DFT results

formula, symmetry, system, theory, remark, result
cubic RuSi, "Pm-3m, no. 221", "vacancies created by randomly removing Si atoms, c = 11.8/100 per lattice site, or 24% relative to Si sites only", DFT (PBEsol), -, crystal density 8.71 g/cm3; volume change relative to the perfect crystal with the same number of lattice sites (uncertainty at least 0.5 percentage points) -5.6 %
low-density a-InGaZnO4 model with ρ = 5.24 g·cm⁻³, -, metal with a share of the trapped electrons at an O vacancy (charge 0), r2SCAN ΔSCF, not checked against measurements; a learned potential made the glass; some sites include a lasting rearrangement of the glass, "In 3d XPS binding-energy shift from the element's average in the defect-free film (mean over 19 In-occupied sites) -0.10 eV; ΔE_B(In 3d) relative to the In average in the defect-free film (minimum of 19 In sites) -0.70 eV; highest indium 3d binding-energy shift among the 19 sites occupied by indium, with that element's mean in the defect-free film taken as zero 0.69 eV; site-to-site variation (1σ) in the In 3d core-level shift across the 19 sites where the atom in question is In 0.37 eV; In 3d BE shift vs. the defect-free film's In mean (average of the 9 sites with 3 O as bonded neighbors) -0.07 eV; In 3d BE shift vs. the defect-free film's In mean (average of the 9 sites with 4 O as bonded neighbors) -0.22 eV"
the gas-phase dissociative ionization e⁻ + WOBr2 → WOBr + Br⁺ + 2 e⁻, -, -, B2GP-PLYP-D3(BJ)//ωB97X-D3(BJ), not checked against measurements; a ground state's spin is unsure, minimum energy thermochemically required for the reaction at 0 K 15.83 eV
Ru_2 on Si(100)-(2×1) fully terminated by Cl at one Cl per dimer atom, -, "lowest energy found, reactions with the surface allowed", rev-vdW-DF2, "the same calculation in r2SCAN+rVV10 missed its lab check; may include a change of the surface itself; an atom lies within the surface; it reacts with the surface, and a lower structure may well be missing", formation energy per atom with respect to bulk metal 1.62 eV; energy released per atom on forming the adsorbed cluster from free gas-phase atoms (positive if exothermic) 5.54 eV
gas-phase reaction CH3NCO → CH3 + NCO, -, -, a collision-limit estimate on PBE0-D3(BJ) with Lindemann falloff, not checked against measurements, "common logarithm of an upper bound to k in s⁻¹ at 300 °C, N2 bath gas at 100 Pa -17.9"
hydroxylated monoclinic HfO2(-111) slab carrying 2.3 bridging and 2.3 terminal OH groups per square nanometer, -, "band of the rock of CH3 bonded to Si (the higher in wavenumber of 2 such; 3 modes per cell) at the reacting site after the step O-H* + SiMe2(NMe2)2 → O-SiMe2(NMe2)* + HNMe2, cell area 1.3 nm²", DFT (PBEsol), not checked against measurements; the product may have lower forms, IR band intensity per simulation cell (electric field along the surface normal) 42 km/mol
gas-phase dissociative electron attachment e⁻ + MgH(vinyl) → Mg(vinyl)⁻ + H, -, -, PBE0-D3(BJ)//ωB97X-D3(BJ), not checked against measurements, minimum energy thermochemically required for the reaction at 0 K 1.85 eV
NbSi2, P6222, Nb on Si's site paired with one Si vacancy, r2SCAN meta-GGA, not checked against measurements, ΔV_m (c axis) 3.1 Å3; attempt frequency ν* along the c axis (Vineyard) 18 THz; absolute value of the imaginary vibrational frequency at the transition state for the jump along the c axis 3.0 THz